Computed values

crystal; system; method; remark; result
OH-terminated α-cristobalite SiO2(101) with 4.9 single Si-OH groups per nm²; "band of the Hf-O stretch of OH bonded to Hf (mixed with the motion of the slab's own bonds; the highest in wavenumber of 3 such; one mode per cell) at the reacting site before the step Hf-O-H* + SiCl4 → Hf-O-SiCl3* + HCl (earlier: HfCl4 binds at O-H and loses Cl as HCl, then H2O replaces the grafted group's Cl with OH, releasing HCl (three times)), slab model with a cell area of 1.6 nm²"; rev-vdW-DF2; "not checked against measurements; less sure, as it couples to atoms that were held"; infrared intensity I⊥ (per cell, field perpendicular to the surface plane) 90 km/mol
hydroxylated monoclinic HfO2(-111) with terminal and bridging OH densities of 2.3 and 2.3 nm⁻² respectively; "band of the torsion of OH bonded to Hf (the lower in wavenumber of 2 such; one mode per cell) at the reacting site after the step O-H* + HfI4 → O-HfI3* + HI, slab model with a cell area of 1.3 nm²"; DFT-PBEsol; "not checked against measurements; the product may have lower forms; less sure, as it couples to atoms that were held; rough, from few k-points"; infrared band strength per cell, summed over the two in-plane axes 180 km/mol
Si(001)-2×1 with all other surface sites capped by H; "band of the Si-H stretch of SiH2 bonded to two Si (the lower in wavenumber of 2 such; one mode per cell) at the reacting site before the step Cl* + H* → HCl(g) (with both atoms from the first of two neighbouring top atoms that aren't dimerised (SiH-Cl and SiH-H); each site atom also has an outer H), slab model with a cell area of 2.4 nm²"; r²SCAN+rVV10; "not checked against measurements; this method's intensities are noisy on Si and Ge, and weak ones by twofold or more"; infrared intensity I⊥ (per cell, field perpendicular to the surface plane) 2.7 km/mol
β-Si3N4(0001) with 6.0 NH2/nm² and 6.0 NH/nm²; "band of the antisymmetric N-H stretch of weakly hydrogen-bonded NH2 bonded to Si (4 modes per cell) at the reacting site before the step N-MoF5* + N2H4 → N-MoF4(NHNH2)* + HF (earlier: MoF6 binds at N-H and loses F as HF; one surface proton had also moved), slab model with a cell area of 1.5 nm²"; rev-vdW-DF2; not checked against measurements; infrared intensity I⊥ (per cell, field perpendicular to the surface plane) 13 km/mol
pristine Ru(0001); band of the symmetric C-H stretch of CH3 bonded to Si (one mode per cell) at the reacting site before the step Cl* + SiMe3* → SiMe3Cl (earlier: SiMe3Cl dissociates at its bond to Cl), slab model with a cell area of 1.0 nm²; DFT-PBEsol; not checked against measurements; infrared intensity I⊥ (per cell, field perpendicular to the surface plane) 7.6 km/mol
otherwise H-covered Ge(001)-2×1, with its top layer of Si; "band of the scissor of SiH2 bonded to two Ge (one mode per cell) at the reacting site before the step Cl* + H* → HCl(g) (with both atoms from the first of two neighbouring top atoms that aren't dimerised (SiH-Cl and SiH-H); each site atom also has an outer H), slab model with a cell area of 2.6 nm²"; DFT-PBEsol; not checked against measurements; infrared intensity I⊥ (per cell, field perpendicular to the surface plane) 16 km/mol
hydroxylated α-Al2O3(0001), with 15.3 bridging OH per nm²; "band of the O-Si stretch of SiH3 bonded to O (mixed with the antisymmetric deformation of SiH3 bonded to O; skeletal bend at Al bonded to six O; one mode per cell) at the reacting site after the step O-H* + SiH3(NSi2H6) → O-SiH3* + disilazane, 1.4 nm² cell"; DFT-PBEsol; "not checked against measurements; the product may have lower forms"; infrared intensity I⊥ (per cell, field perpendicular to the surface plane) 79 km/mol
bare AlN(10-10); band of the C-H stretch of CH3 bonded to Al and Si (one mode per cell) at the reacting site after the step SiMe3(NMe2) → SiMe3* + NMe2*, 0.9 nm² cell; DFT-PBEsol; "not checked against measurements; the product may have lower forms; rough, from few k-points"; infrared band strength per cell, summed over the two in-plane axes 2.0 km/mol